Task: estimate the r²SCAN result for polar orthorhombic (Pca21) Hf0.5Zr0.5O2 with Er on 12.5% of the cation sites and compensating vacancies on 3.12% of the O sites (stress-free, one quasi-random Hf14Zr14Er4O62 cell, uniform polarization reversal with oxygen crossing the cation planes, through Pbcm) (remark: not checked against measurements).
Answer: ferroelectric switching barrier 176.0 meV per formula unit, ΔE between final and initial polarization states, E_final − E_initial, with dopants kept on their original sites 21.4 meV per formula unit and half of the polarisation reversal 2P_s along the c-axis 70.7 μC cm⁻²